DFT results

formula; space group; experimental value; functional; theoretical band gap [eV]
CrGeTe3; R-3; band gap = 0.6 eV (indirect, approximate); HSE06; 0.83
NaBiSe2; R-3m; -; r2SCAN; 1.47
NaSn3Sr2; Cmcm; -; r²SCAN+rVV10; 0.00
I2OTa; C2/m; -; HSE06; 1.68